Simulation summary

Calculations on SiHF₃* dissociation to SiF₃* + H* at the (321) surface of molybdenum with RPBE//rev-vdW-DF2 (remark: the path may rise further; it probably has a faster way to split; only an estimate, as no saddle converged) yield a transition-state energy relative to the gas-phase reactant of 0.54 eV.